[PBEsol] SrHOI (P63mc, No. 186), under 3 GPa pressure: εs = 7
[PBEsol] LiZrPtIn (F-43m, No. 216): εs = 25